Simulation summary

KCrSnS4 (space group Pm) by DFT-r2SCAN -> theoretical density 3.25 g/cm3, ΔE vs. competing phases 17 meV atom⁻¹, cohesive energy (E_coh) 3.78 eV/atom; vs experiment: KCrSnS4 (trigonal): density 3.06 g/cm³ (115 K, calculated from X-ray cell)
NZr6 (space group R-3) by DFT-r2SCAN -> modulus of rigidity (G) 49 GPa, E 129 GPa
Tb5Tl3 (space group I4/mcm) by DFT-r2SCAN -> theoretical density 10.24 g/cm3, ΔE vs. competing phases 4 meV atom⁻¹, density of states at the Fermi level 0.50 per eV per atom
AsRb (space group P212121) by DFT-HSE06 -> computed smallest direct band-gap energy Eg,dir 1.24 eV, theoretical density 3.75 g/cm3, ΔE vs. competing phases -31 meV atom⁻¹
InO3Y (space group P63cm), temperature: 300, mass of: In, mass: 183.8 by Boltzmann equation in r2SCAN, with In's mass set to 183.8 -> wave-like tunneling fraction of the lattice thermal conductivity at room temperature from the Boltzmann transport equation in r2SCAN with the mass of one element altered 4.12 %, four-phonon contribution to the total scattering rate of heat-carrying phonons at room temperature with one element's mass modified (BTE, r2SCAN) 2.9 %, phonon mean free path at 50% cumulative lattice thermal conductivity at room temperature (BTE, r2SCAN, one element's mass changed) 110.7 nm, a-axis lattice thermal conductivity κ_lat at room temperature with mass substitution on one element (r2SCAN, phonon BTE) 12.60 W/mK, b-axis lattice thermal conductivity at room temperature (BTE, r2SCAN) with the atomic mass of one element changed 12.60 W/mK, phonon thermal conductivity in the c direction at room temperature from the BTE with r2SCAN force constants and one element assigned a different mass 12.18 W/mK
Al2S3 (space group R-3c) by DFT-r2SCAN -> aa component of the lattice thermal conductivity tensor at room temperature (BTE with r2SCAN force constants) 9.38 W/mK, phonon thermal conductivity along b at room temperature from r²SCAN Boltzmann transport calculations 9.38 W/mK, κL along c at room temperature (r2SCAN-BTE) 12.80 W/mK, phonon mean free path at 50% cumulative lattice thermal conductivity at room temperature (BTE, r2SCAN) 23.0 nm, r2SCAN-BTE orientationally averaged lattice thermal conductivity at room temperature in the isotopically pure limit 10.60 W/mK, 4-phonon to total scattering rate ratio for heat-carrying modes (phonon BTE, r2SCAN, 300 K) 5.3 %
AuIn3Zr4 (space group P4/mmm) by r2SCAN+rVV10 -> net magnetic moment μ 0.00 Bohr magnetons per atom
MgMn2O6Sn (space group R3) by DFT-r2SCAN -> wavenumber of the lowest optical phonon at the Γ point 151 1/cm
ordered BiSbTe1.5Se1.5 (space group R3m), plane: (1 0 1), donors: 5, acceptors: 5, bias: 0.3, share: 50 by HSE06's form (at 50% exact exchange) with spin-orbit coupling, on the junction's k-mesh -> computed Eg of the junction material (with SOC) 0.18 eV
Mg3TaIr4 (space group Im-3m) by DFT-r2SCAN -> modulus of rigidity (G) 106 GPa, E 271 GPa
Ba3N2O12Si6 (space group P-3) by DFT-HSE06 -> net magnetic moment μ 0.00 Bohr magnetons per atom
Ge3Mg2O8 (space group C2/m) by r2SCAN, of the electrons alone, at long wavelengths -> n_max − n_min 0.143, n 1.812
MnFeGa2 (space group I4/mmm) by r2SCAN+rVV10, for the best-conducting or the mean polarisation (remark: above a zero of ε1 at 0.42 eV that is too damped to count) -> energy of the first plasmon for the polarisation of highest conductivity or averaged over polarisations 16.32 eV
B4C4Ta7 (space group Immm) by DFT-r2SCAN -> atomic volume 10.8 Å³/atom
As4Be2GePb (space group I-4) by DFT-HSE06 -> computed smallest direct band-gap energy Eg,dir 0.96 eV
Ca2CdSe3 (space group Cc), (010) surface by r2SCAN+rVV10 -> specific surface energy 0.52 J m⁻²
Ge2Zr3 (space group P4/mbm) by DFT-r2SCAN -> theoretical density 7.14 g/cm3, ΔE vs. competing phases -4 meV atom⁻¹, cohesive energy (E_coh) 5.85 eV/atom, density of states at the Fermi level 0.764 per eV per atom
BiGaO3 (space group Pcca) by Boltzmann equation in the hybrid HSE06 -> wave-like tunneling fraction of κL at room temperature from the Boltzmann transport equation with HSE06 15.90 %, anisotropy factor κ_lat(max)/κ_lat(min) at room temperature from the BTE with the HSE06 hybrid functional 2.60, κL along the lowest-κL direction (HSE06, 300 K) 1.66 W/mK, average fractional linewidth Γ/ω at room temperature from the HSE06 phonon BTE 2.72 %, HSE06-BTE ⟨κl⟩ at room temperature 2.92 W/mK
BeHg3Se4 (space group I-42m) by r2SCAN+rVV10 -> atomic volume 25.4 Å³/atom
FLi2N2Ta (space group P-3m1), (01-13)-oriented surface by r2SCAN+rVV10 -> specific surface energy 1.07 J m⁻²
Y3Ti2N4 (space group P-3m1) by rev-vdW-DF2 -> ΔEf -1.57 eV/atom
FeAlTiO5 (space group Cmc21) by r2SCAN+U -> computed smallest direct band-gap energy Eg,dir 2.92 eV
O11Sr4V4 (space group Pm), (120)-oriented surface by DFT-r2SCAN -> specific surface energy 1.04 J m⁻²
Cl4ITl (space group Fddd) by DFT-r2SCAN (remark: with spin-orbit coupling) -> ΔE vs. competing phases 65 meV atom⁻¹